{"compound": "interstitial H near the interface of amorphous Al2O3 on monolayer WSe2", "system": "0.4 Å into the monolayer WSe2 from interface 2, bonded to 1 O at charge +1, bonded to 1 Al at charge -1", "method": "r²SCAN+rVV10", "remark": "one site in one model; shallow levels aren't counted; includes a wider rearrangement of the stack; its depth differs with its charge", "stable charge state with the Fermi level at the VBM of monolayer WSe₂ [e]": 1, "lowest-energy charge state when the Fermi level is at the conduction band edge of the WSe₂ monolayer [e]": -1}